[DFT-r2SCAN] CoRu2W (P4/mmm): W 5d contribution to N(EF) in states per eV per W atom = 0.26, Co 3d contribution to N(EF) in states per eV per Co atom = 1.04, Ru 4d contribution to N(EF) in states per eV per Ru atom = 0.75